| compound | space group | system | functional | remark | result |
|---|---|---|---|---|---|
| 3C-SiC | - | S hopping between interstitial positions, +2 charge state | RPA+ on HSE06's orbitals | this method missed its lab check | E_mig for diffusion in three dimensions 2.39 eV |
| (101)-oriented Rh2CoSn surface | I4/mmm | outermost layer a half layer of Co, subsurface Rh | r²SCAN | - | direction-averaged surface stress (tensile positive) 0.3 N/m |
| ordered CdTe0.75S0.25 | Pmn2_1 | S(Cd) defect, Wyck. 2a, frac. coords. 0 0.83 0.46 | r²SCAN+rVV10 with HSE06 band edges | further charges may be stable | photoluminescence linewidth at 300 K for recombination of a valence-band hole with the defect in charge state -2 0.27 eV |
| Li2GeO3 | Cmc2_1 | O(i) defect | HSE06 | further charges may be stable | charge-state transition level (+2/+1) referenced to the VBM 0.51 eV; charge-state transition level (+2/+1) under the CBM 5.16 eV; charge-state transition level (+1/0) referenced to the VBM 1.19 eV; charge-state transition level (+1/0) under the CBM 4.48 eV; charge-state transition level (0/−2) referenced to the VBM 3.47 eV; charge-state transition level (0/−2) under the CBM 2.20 eV |
| La3CuGeS7 | P6_3 | V(S) defect, Wyckoff site 6c, atomic coordinates 0.11, 0.59, 0.73 | r²SCAN with HSE06 band edges | further charges may be stable | E_ZPL (electron capture, initial charge +2) 1.67 eV; reorganisation energy λ for electron capture by a centre of charge +2 1.13 eV; mean phonon energy Eph for capture of an electron by the +2 charge state 14 meV; lower bound on the Huang–Rhys factor S for electron capture in charge state +2 79.8; classical barrier for nonradiative electron capture in the +2 charge state 0.06 eV |
| (101)-oriented Mg7Zr surface | I4/mmm | outermost layer Mg, subsurface Mg, Mg, Mg and Zr | r²SCAN | - | WF 3.5 eV |
| NixMg1−xO (x = 0.125) | Fm-3m | substitutionally disordered alloy | r²SCAN+U | - | enthalpy of mixing -3.4 meV per atom; interaction parameter Ω -0.062 eV per shared site; net spin moment ms 0.00 μB per atom; density ρ 4.00 g/cm^3; excess volume over the linear Vegard interpolation between end members -0.1 % |
| (10-14)-oriented ordered Sr0.5Ca0.5Te surface | R-3m | outermost layer SrCaTe2, subsurface SrCaTe2 | r²SCAN+rVV10 | - | surface energy γ 0.4 J/m2 |